| Crystal | Symmetry | Method | Indium 5s occupation number per atom | Band center ε_5s − E_VBM of occupied In states [eV] | Indium 5p occupation number per atom | Band center ε_5p − E_VBM of occupied In states [eV] | Phosphorus 3p occupation number per atom | Band center ε_3p − E_VBM of occupied P states [eV] |
|---|---|---|---|---|---|---|---|---|
| InPO4 | C2221 | DFT (r2SCAN) | 0.5 | -5.54 | 0.7 | -3.85 | 1.0 | -4.67 |